formula  system  method  remark  Fermi level above the 4H-SiC VBM at which charge states -2 and -3 have equal formation energy [eV]
a Si vacancy near the interface of SiO2 on the polar faces of 4H-SiC  0.7 Å into the 4H-SiC from interface 1, the Si face, (0001), of 4H-SiC against SiO2, at a site bonded to 3 C + 1 O  TASK  one site in one model; not converged with the cell's size; the same calculation in HSE06 missed its lab check  2.47